formula & symmetry & case & theory & remark & result \\
\hline
monoclinic PbCd$_2$SnSe$_4$ & C2 & - & DFT (PBEsol) & - & atomic volume 25 A^3/atom \\
trigonal CdGeTe & P3m1 & - & MS-PBEl & doubtful: it includes the strain energy of another functional's geometry & ΔE$_f$ 0.0 eV atom⁻¹ \\
tetragonal Sr$_2$PtCoSi$_2$ & P$\bar{4}$m2 & +1.6% (001) biaxial strain & r2SCAN meta-GGA & - & near-Fermi-level density of states (DOS, window half-width ≈ 0.2 eV) 0.593 states/eV per atom; direction-averaged in-plane stress σ$_{ip}$ (positive for tension) 1.347 GPa \\
cubic TaRuCoGa & F$\bar{4}$3m & +2% (111) biaxial strain & HISS & - & total magnetic moment per atom 0.2 μB per atom \\
orthorhombic Ru$_2$Ni$_3$Al$_3$Si$_2$ & Amm2 & +2% (001) biaxial strain & HISS & - & calculated band gap 0.0 eV \\
tetragonal Pb$_3$SnSe$_2$Te$_2$ & P4/mmm & uniaxially strained by +1.5% along [110], zero transverse strain & PET-OMat-S (machine-learned potential) & - & E$_{strain}$ 2.117 meV per atom; σ$_{uniaxial}$ (tensile > 0) 1.371 GPa \\
CrPt2Al & P4/mmm & on the lattice of CrPt2Ga & HSE06 hybrid DFT & - & calculated band gap 0.0 eV \\
monoclinic La$_2$NiPtO$_6$ & C2/m & 120° spiral magnetic order & WC & - & maximum site-projected spin moment 1.399 μ_B; energy relative to the FM-initialized state -6.610 meV per Ni atom \\
orthorhombic NbCo$_5$ & Cmmm & NM calculation & r2SCAN meta-GGA & - & calculated band gap 0.0 eV \\
monoclinic Sc$_6$GeTe$_3$Se$_2$ & C2/m & - & MACE-MPA-0 (machine-learned potential) & - & atomic volume 23 A^3/atom \\
tetragonal potassium niobium oxide & - & +3.6% shear deformation between [110] and [001] & DFT-LDA & - & E$_{strain}$ 4.462 meV per atom; shear stress σ$_s$ 3.316 GPa \\
monoclinic La$_4$PdO$_7$ & C2/m & [001] axis strained uniaxially by -0.5% & DFT (PBEsol) & - & E$_{strain}$ 0.158 meV per atom; σ$_{uniaxial}$ (tensile > 0) -0.603 GPa \\
trigonal Hf$_3$ZrN$_2$Te$_2$ & P3m1 & - & rSCAN & - & near-Fermi-level density of states (DOS, window half-width ≈ 0.2 eV) 0.391 states/eV per atom \\
rhombohedral GeBr$_3$ & R$\bar{3}$ & - & GW (G₀W₀@r2SCAN) & - & calculated minimum direct band gap 5.486 eV \\
BiInO3 & Pna21 & - & DFT (PBEsol) & - & photon energy at which the absorption coefficient reaches 10 μm⁻¹ 3.031 eV; reflectivity at 589 nm 21.95 %; real refractive index (589 nm) 2.763; k (589 nm) 0.000; real refractive index (193 nm) 1.918; k (193 nm) 1.591 \\
Zn2HfZrN4 & P2/m & - & LDA+U & - & atomic volume 10 A^3/atom \\
hexagonal YFe$_3$Ni$_2$ & P6/mmm & - & PBEsol+SOC & - & calculated band gap 0.0 eV \\
mawsonite Cu$_6$Fe$_2$SnS$_8$ & - & +3% (001) biaxial strain & TM & not the ground state & near-Fermi-level density of states (DOS, window half-width ≈ 0.4 eV) 0.440 states/eV per atom; degree of spin polarisation around E$_F$ 41.89 %; maximum site-projected spin moment 2.884 μ_B \\
orthorhombic Co$_2$Pt$_2$Ni & Imm2 & -2.25% (001) biaxial strain & CHGNet 0.3.0 (machine-learned potential) & - & atomic volume 13 A^3/atom \\
orthorhombic Y$_4$GeBiSe$_2$ & Imma & -2% (001) biaxial strain & r2SCAN meta-GGA & - & lattice constant a 8.241 Å; unit-cell parameter b 8.273 Å; unit-cell parameter c 12.01 Å; crystal density 6.453 g cm⁻³; mean distance to the closest neighbouring atom 2.893 Å; minimum distance from Y to its nearest neighbors 2.862 Å \\
rhombohedral CsLiTlBi & R3m & - & r2SCAN meta-GGA & - & atomic volume 38 A^3/atom \\
monoclinic CaMgHg$_2$Zn$_3$S$_7$ & Cm & - & HSE06 hybrid DFT & - & calculated band gap 2.4 eV \\
tetragonal PdIn$_2$F$_5$ & P4/mmm & +1% (001) biaxial strain & AM05 & - & calculated band gap 0.0 eV \\
CoPt & P4/nmm & - & DFT-LDA & - & K$_0$ 277 GPa \\